Calculated properties

Within r2SCAN+rVV10, layered hexagonal (held flat) AlN with Si on 4.17% of the cation sites and C on 4.17% of the anion sites (stress-free, one quasi-random Al46Si2C2N46 cell) is found to have an effective CN of C of 4.6 and a mean bond distance of C to its bonded neighbours of 1.929 angstrom.